First-principles data

clean (100) surface of TiN, reaction [C4H7O]* + Mo(NtBu)2(NMe2)2 → NMe2* + [C4H7O]Mo(NtBu)2(NMe2)* (Mo(NtBu)2(NMe2)2 = bis(tert-butylimido)bis(dimethylamido)molybdenum) at a full inhibitor layer of butanal (bound by butanal → C4H7O* + ½ H2; 5.6 per nm²), less one molecule per cell,, 1.78 nm² cell; r2SCAN+rVV10 (remark: an unconfirmed saddle); Bader charge of the reacting Ti atom at the transition state 1.96 e; Bader charge of the reacting O atom at the transition state -1.26 e; Bader charge of the reacting Mo atom at the transition state 2.17 e; Bader charge of the reacting N atom at the transition state -1.16 e